First-principles data

Within DFT (PBEsol), AgBGe [P63/mmc] is found to have a density of 7.191 g/cc, a mean nearest-neighbour distance of 2.319 angstrom, a cell length a of 3.521 angstrom, a c-axis length of 8.231 angstrom and an average nearest-neighbor distance at the 3-coordinate Ge site of 2.033 angstrom.

HfVTi₂O₈ [Cmm2] (+1% biaxial strain parallel to (100), zero out-of-plane strain) was studied in DFT (PBEsol), where its net spin moment equals 0.08 Bohr magnetons per atom.